{"formula": "cubic BaMoS3", "sg": "Pm-3m, #221", "xc": "r²SCAN", "incompressibility [GPa]": 94}
{"formula": "cubic ReFe2Al", "sg": "F-43m, #216", "case": "on the lattice of MnFe2Al", "xc": "r²SCAN", "incompressibility [GPa]": 213}
{"formula": "Ca2SnGeO6", "sg": "I4/m", "xc": "HSE", "ρ [g/cc]": 5.353, "average nearest-neighbour interatomic distance [Å]": 2.012, "length of lattice vector a [Å]": 5.387, "c [Å]": 7.856, "average distance from the Sn site to its 6 nearest neighbors [Å]": 2.036}
{"formula": "tetragonal InVO4", "sg": "I41/a, #88", "case": "+1.5% shear strain between [100] and [001]", "xc": "r²SCAN", "computed E_g (direct) [eV]": 2.109}
{"formula": "TiPt2Al", "sg": "P4/mmm", "xc": "vdW-DF3-opt2", "softest optical mode frequency at q = 0 (negative if unstable) [cm⁻¹]": 77.60}
{"formula": "monoclinic Na2NiPbO4", "sg": "P2/m, #10", "xc": "r²SCAN", "length of lattice vector a [Å]": 5.441, "lattice constant b [Å]": 3.235, "c [Å]": 5.671, "ρ [g/cc]": 6.580, "average nearest-neighbour interatomic distance [Å]": 2.187, "β (conventional cell) [deg]": 108.1}
{"formula": "monoclinic Cu2ZnGa2S5", "sg": "Cm, #8", "case": "+2.4% biaxial strain in the (010) plane", "xc": "GGA-PBEsol", "computed E_g (direct) [eV]": 0.311}
{"formula": "tetragonal RuNiCu3Al5", "sg": "P4mm, #99", "xc": "GGA-PBEsol", "ρ [g/cc]": 6.329, "average nearest-neighbour interatomic distance [Å]": 2.531, "length of lattice vector a [Å]": 2.981, "c [Å]": 14.33, "average distance from the Ru site to its 8 nearest neighbors [Å]": 2.528}
{"formula": "tetragonal Mn2FeAl3", "sg": "P4/mmm, #123", "case": "-2% biaxial strain in the (001) plane", "xc": "PBEsol+DMFT", "largest lasting magnetic moment of any d shell in the paramagnetic regime [μ_B]": 2.094, "largest unscreened (instantaneous) d-shell local moment [μ_B]": 2.652}
{"formula": "NbSiC2", "sg": "Pmc21", "xc": "RPA@r2SCAN", "formation energy per atom [eV per atom]": 0.09}
{"formula": "LiIr2CuO6", "sg": "R3", "case": "on the lattice of LiIr2AgO6", "xc": "GGA-PBEsol", "average nearest-neighbour interatomic distance [Å]": 1.950, "average distance from the Cu site to its 3 nearest neighbors [Å]": 1.932}
{"formula": "MnAlSi", "sg": "Pnma", "xc": "GGA-PBEsol", "softest optical mode frequency at q = 0 (negative if unstable) [cm⁻¹]": 166.8}